Computed values

Formula	Case	Functional	Remark	Initial-state ΔBE(O 1s) vs. the O mean in the defect-free film [eV]	O 1s BE shift (initial state only, same atom, defective minus pristine) [eV]
amorphous ternary oxide containing gallium and zinc in a mole ratio of 1 to 5	O atom (bonded to 4 Zn; 3.02 Å from the defect) at interstitial H (charge -1; as H on metal; nearest metals Zn at 1.7 Å, Zn at 1.8 Å, Zn at 2.6 Å, Zn at 3.3 Å and Zn at 3.3 Å)	r²SCAN	not checked against measurements; a learned potential made the glass; usually not the lowest form at this charge; without the cell's charged background, about 0.2 eV higher per unit of positive charge; with the core hole its sign may differ	0.08	-0.03
amorphous In-Ga-Zn oxide (In:Ga:Zn = 2:1:1)	O atom (bonded to 1 In and 2 Ga; 3.28 Å from the defect) at an O vacancy holding one H (charge +1; as H on metal; the missing O was bonded to 2 Ga and 1 Zn; nearest metals Ga at 1.9 Å, Zn at 1.9 Å, Ga at 2.4 Å, Ga at 2.4 Å and Ga at 3.4 Å)	r²SCAN	not checked against measurements; a learned potential made the glass; without the cell's charged background, about 0.2 eV higher per unit of positive charge; with the core hole its sign may differ	-0.05	0.11
a-In–Ga–Zn–O with cation ratio In:Ga:Zn = 1:2:1	O atom (bonded to 2 Ga; to 1 In and 2 Ga without the defect; 2.70 Å from the defect) at an O vacancy (charge 0; the missing O was bonded to 1 In and 2 Ga; nearest metals In at 1.6 Å, Ga at 1.7 Å, Ga at 2.1 Å, Ga at 3.5 Å and Ga at 3.7 Å)	r²SCAN	not checked against measurements; a learned potential made the glass; with the core hole its sign may differ	-0.56	-0.56
a-InGaZnO4 (low density, 5.53 g/cc)	O atom (bonded to 1 In, 1 Ga and 2 Zn; 3.80 Å from the defect) at interstitial H (charge -1; as H on metal; nearest metals Zn at 1.7 Å, Ga at 1.8 Å, Zn at 2.2 Å, Ga at 2.9 Å and Ga at 3.1 Å)	r²SCAN	not checked against measurements; a learned potential made the glass; usually not the lowest form at this charge; without the cell's charged background, about 0.2 eV higher per unit of positive charge; with the core hole its sign may differ	-0.22	-0.09
a-In–Ga–Zn–O with cation ratio In:Ga:Zn = 2:1:2	O atom (bonded to 4 In; 3.81 Å from the defect) at an O vacancy (charge 0; the missing O was bonded to 1 In, 1 Ga and 1 Zn; nearest metals Zn at 1.7 Å, In at 1.8 Å, Ga at 2.4 Å, Zn at 2.9 Å and In at 3.2 Å)	r²SCAN	not checked against measurements; a learned potential made the glass; with the core hole its sign may differ	-0.23	0.00
a-In–Ga–Zn–O with cation ratio In:Ga:Zn = 1:1:2	O atom (neighbours Ga at 1.84 Å (which has 4 O), Zn at 2.03 Å (4 O), In at 2.22 Å (5 O), Zn at 2.25 Å (4 O); 3.79 Å from the defect) at an O vacancy holding one H (charge -1; as H on metal; the missing O was bonded to 2 In and 2 Zn; nearest metals Zn at 1.6 Å, In at 1.9 Å, Zn at 2.3 Å, In at 2.8 Å and Zn at 3.5 Å)	r²SCAN	not checked against measurements; a learned potential made the glass; metals trap two of the electrons, and in HSE06 such forms are almost never as stable as charge +1; without the cell's charged background, about 0.2 eV higher per unit of positive charge; with the core hole its sign may differ	0.50	0.69
a-In–Ga–Zn–O with cation ratio In:Ga:Zn = 2:1:3	O atom (bonded to 2 In and 1 Ga; 3.15 Å from the defect) at an O vacancy (charge 0; the missing O was bonded to 2 In, 1 Ga and 1 Zn; nearest metals In at 1.9 Å, In at 2.2 Å, Ga at 2.4 Å, Zn at 3.0 Å and Zn at 3.4 Å)	r²SCAN	not checked against measurements; a learned potential made the glass; includes a lasting rearrangement of the glass; with the core hole its sign may differ	-0.31	0.06
amorphous In-Ga-Zn oxide (In:Ga:Zn = 3:1:2)	O atom (bonded to 2 In, 1 Ga and 1 Zn; to 2 In and 1 Ga without the defect; 2.41 Å from the defect) at an O vacancy holding one H (charge -1; as H on metal; the missing O was bonded to 2 In, 1 Ga and 1 Zn; nearest metals Ga at 1.9 Å, Zn at 1.9 Å, In at 2.1 Å, In at 2.3 Å and In at 3.7 Å)	r²SCAN	not checked against measurements; a learned potential made the glass; metals trap two of the electrons, and in HSE06 such forms are almost never as stable as charge +1; without the cell's charged background, about 0.2 eV higher per unit of positive charge; with the core hole its sign may differ	-0.21	-0.03